- La4FeBi2 intermetallic in I4/mmm, tetragonal: r²SCAN+rVV10 incompressibility 54 GPa
- lanthanum zinc molybdenum oxide La2ZnMoO6 in P-1, triclinic: r²SCAN+U hydrostatic pressure coefficient of the energy gap -1.7 meV/GPa, calculated derivative of the band gap with respect to ln V 0.25 eV, calculated direct band gap deformation potential ∂Eg,dir/∂ln V 0.81 eV, d ln M/d ln V 0.19, modulus of hydrostatic compression 150 GPa